Calculated properties

Crystal	Space group	System	Theory	Result
fcc Ir	Fm-3m	-2.25% uniaxial strain along [111], other dimensions held	LDA	ρ0λ within the basal plane 3.564 10⁻¹⁶ Ω m²; c-axis resistivity–mean free path product 3.766 10⁻¹⁶ Ω m²; E_strain 18.35 meV per atom; uniaxial tensile stress (negative in compression) -19.13 GPa
Pd2Ni2GeSi	P4mm	-	PBEsol	ρ0λ within the basal plane 24.79 10⁻¹⁶ Ω m²; c-axis resistivity–mean free path product 30.53 10⁻¹⁶ Ω m²; polycrystalline Poisson's ratio ν (Hill average) 0.344; longitudinal wave velocity of the polycrystalline aggregate 5.562 km/s; transverse acoustic velocity vT in polycrystalline form 2.712 km/s; Debye temperature from elastic wave velocities 387.2 K
ZrAl2Si	I-4m2	-	r2SCAN	ρ0λ within the basal plane 30.20 10⁻¹⁶ Ω m²; c-axis resistivity–mean free path product 45.68 10⁻¹⁶ Ω m²
BaCuZnIn	R3m	-	r2SCAN	ρ0λ within the basal plane 14.05 10⁻¹⁶ Ω m²; c-axis resistivity–mean free path product 20.94 10⁻¹⁶ Ω m²